Computed values

SrCaHf2O6 (Imm2), (010) surface by r2SCAN → surface energy γ 1.38 J m⁻²
triclinic Ga7Ti8RuF48 (P-1, no. 2) by r2SCAN+U (remark: the magnetic order is undecided) → net magnetization 0.11 μB/atom
orthorhombic TiWB2 (Amm2, no. 38) by r2SCAN → shear modulus 240 GPa, Young modulus 565 GPa
monoclinic NbSeCl3 (P2/c, no. 13) by r2SCAN+rVV10 → calculated smallest direct band-gap energy E_g,dir 1.14 eV
Ti2SnC MAX phase (P63/mmc) by r2SCAN → calculated band gap E_g 0.00 eV
orthorhombic ordered Sn0.75Ge0.25O2 (Immm, no. 71), antimony-on-germanium substitution (Sb_Ge) by the study of a defect (r2SCAN, against HSE06's band edges) → defect formation energy E_f (E_F at midgap, most favorable chemical potentials) -1.60 eV, defect formation energy E_f (most stable site, E_F at mid-gap, growth conditions favoring the defect) -1.60 eV
triclinic FeSn3Ge8Te12 (P1, no. 1) by r2SCAN+rVV10 → enthalpy of formation -0.06 eV atom⁻¹
Ca6HfO8 (Fm-3m), Ca vacancy by the study of a defect (r2SCAN, against HSE06's band edges, with one trapped carrier's self-interaction removed) → defect formation energy E_f (E_F at midgap, most favorable chemical potentials) 0.54 eV